Simulation summary

According to r²SCAN, intermetallic SrRhGa₂ in Pnma, no. 62 has a hyperbolic bandwidth of 0.00 eV and an average interband dielectric loss factor ε″ over the 800–2500 nm band of 32.
According to r2SCAN+U, KCu₂F₅ (potassium copper fluoride) in Imma, no. 74 has a mean atomic volume of 14.1 A^3/atom.
According to r²SCAN, intermetallic RhAuZn₂ in I4/mmm, no. 139 has an unscreened Drude ħω_p of 6.71 eV, a lowest principal unscreened plasma frequency of 5.77 eV, a plasmonic quality factor −ε_1/ε_2 at 633 nm of 0.37, a percentage of solar radiation absorbed by an opaque slab of 38 %, a T_lum (film thickness 10 nm) of 35 % and a hyperbolic bandwidth of 0.00 eV.
At the r²SCAN level, intermetallic Pd₇Au₂ in P3̄1m, no. 162 shows a mean atomic volume of 15.5 A^3/atom.